DFT results

## Cr1 Mo1 Ru6 (P-6m2, #187)
HSE results
density of states within about 0.4 eV of the Fermi energy: 0.809 states/eV per atom
highest Gamma-point phonon wavenumber of the calculated cell: 249.8 1/cm
energy relative to the composition-weighted average of CrRu3 and MoRu3 in their P63/mmc forms: 20.06 meV/atom

## AgSn5 (Fmmm), neutral Sn-on-Ag antisite, 24-atom cell
GGA-PBEsol results
avg. 1NN radial relaxation around the defect (+ outward, − inward): 0.186 Å
maximum atomic displacement in the host lattice: 0.303 Å

## Mg1 Pb2 S5 Sn2 (R3m, #160)
GGA-PBEsol results
remark: without LO-TO splitting
top zone-centre optical mode: 272 1/cm

## L12 YPd3
GGA-PBEsol results
theoretical E_g: 0.00 eV
experiment: band gap 0 eV (a metal, no gap)

## Al1 Ga1 Pt1 Sc1 (Cmc2_1, #36), (0 1 0) facet, 9.7 Å thick
r²SCAN results
mean distance to the closest neighbouring atom: 2.599 Å
film thickness t from the outermost nuclear positions: 7.788 Å
shortest interatomic contact: 2.522 Å

## Cl1 Cs1 F1 (I4/mmm, #139), (1 1 0) facet, 9.0 Å thick
HSE results
theoretical E_g: 4.94 eV

## ordered MoS0.5SeTe0.5 (Cm, #8), free-standing 2D crystal, number of layers: 4
rVV10 results
remark: doubtful
electron affinity: 4.28 eV

## L12 VPt3, point defect Mg_Pt, 4.17% Mg doping
GGA-PBEsol results
density of states within about 0.4 eV of the Fermi energy: 0.963 states/eV per atom
spin polarization P close to the Fermi level: 71.81 %
maximum atom-resolved spin moment: 1.521 Bohr magnetons

## Fe8Pt3Ni (Pmmm)
r²SCAN results
density of states within about 0.4 eV of the Fermi energy: 0.649 states/eV per atom
spin polarization P close to the Fermi level: -64.08 %
maximum atom-resolved spin moment: 3.179 Bohr magnetons

## As4 Ga4 In3 P3 (R3m, #160)
r2SCAN0 results
theoretical maximum bandgap in the neighbourhood of the Fermi energy: 1.608 eV
theoretical energy gap between occupied and unoccupied states: 1.608 eV

## Ag5 Al3 (Cm, #8)
GGA-PBEsol results
density of states within about 0.4 eV of the Fermi energy: 0.247 states/eV per atom

## Li8Te3SeO16 (P2)
GGA-PBEsol results
volume: 10.6 Å³/atom